Computed values

ordered Ga₀.₅Al₀.₅Sb (112̄0) in R3m, t_film = 6.6 Å by PBE+D3(BJ) (remark: doubtful: it includes the strain energy of another functional's geometry) -> surface energy σ 0.7 J/m2
β-FeB (001) in Pnma, t_film = 4.0 Å by CHGNet 0.3.0 (machine-learned potential) -> surface energy σ 1.9 J/m2
ordered In₀.₅Ga₀.₅Sb (112̄0) in P3m1, t_film = 8.9 Å by PBE (remark: doubtful: it includes the strain energy of another functional's geometry) -> surface energy σ 0.3 J/m2
TiPtSi₂ (100) in Pmn2₁, t_film = 8.0 Å by PBEsol -> surface energy σ 1.3 J/m2
HfTiO4 in I-4m2, (100) surface, 3.9 Å film by PBEsol -> surface energy σ 0.7 J/m2
AgCu2Sn in Cmcm, (001) surface, 6.6 Å film by BLYP (remark: doubtful: it includes the strain energy of another functional's geometry) -> surface energy σ 0.4 J/m2
Cs₂ZrPAs (010) in Immm, t_film = 8.0 Å by PET-OMat-S (machine-learned potential) -> surface energy σ 0.3 J/m2
PtPdGeSi (010) in Pmc2₁, t_film = 18.5 Å by r2SCAN (remark: doubtful: it includes the strain energy of another functional's geometry) -> surface energy σ 1.9 J/m2
alpha-Al (001), t_film = 6.0 Å by LDA -> surface energy σ 1.1 J/m2; vs experimental value: Al (Fm-3m): mean surface energy 1.08 J/m² (at the melting point)
gamma-TeO₂ (010) in P2₁2₁2₁, t_film = 10.2 Å by MACE-MPA-0 (machine-learned potential) -> surface energy σ 0.3 J/m2
ScInN2 in C2/m, (010) surface, 8.1 Å film by PBEsol -> surface energy σ 2.3 J/m2
Na₂HF (110) in P4/mmm, t_film = 9.4 Å by PBE (remark: doubtful: it includes the strain energy of another functional's geometry) -> surface energy σ 0.2 J/m2
ordered Cd₀.₅Zn₀.₅Se (112̄0) in P3m1, t_film = 4.2 Å by PBE -> surface energy σ 0.2 J/m2
ordered Ga₀.₅Al₀.₅N (112̄0) in P3m1, t_film = 7.9 Å by PBE -> surface energy σ 1.9 J/m2
CoTiO₃ (0001) in R3̄, t_film = 18.4 Å by SevenNet-0 (machine-learned potential) -> surface energy σ 0.6 J/m2
galena (PbS) in Fm-3m, (110) surface, 10.6 Å film by PBE -> surface energy σ 0.5 J/m2
wolframite-type ScTaO4 in P2/c, (010) surface, 17.0 Å film by r²SCAN+D3(BJ) -> surface energy σ 1.3 J/m2
AlB2-type CaGa2 in P6/mmm, (11-20) surface, 10.8 Å film by PET-OMAD-S (machine-learned potential) -> surface energy σ 1.0 J/m2
zinc-blende GaSb in F-43m, (110) surface, 11.0 Å film by PW91 (remark: doubtful: it includes the strain energy of another functional's geometry) -> surface energy σ 0.5 J/m2
CuAu-type NaBi (110), t_film = 12.0 Å by PBEsol -> surface energy σ 0.4 J/m2
WGeSi in Cmmm, (010) surface, 16.2 Å film by r2SCAN (remark: doubtful: it includes the strain energy of another functional's geometry) -> surface energy σ 1.9 J/m2
NiFe in R-3m, (10-10) surface, 5.1 Å film by EAM (force field) -> surface energy σ 1.8 J/m2
RuCuAl (110) in F4̄3m, t_film = 9.9 Å by PET-OMAD-S (machine-learned potential) -> surface energy σ 0.2 J/m2
Pd₇Ga₃ (010) in C2/m, t_film = 6.2 Å by r2SCAN (remark: doubtful: it includes the strain energy of another functional's geometry) -> surface energy σ 1.5 J/m2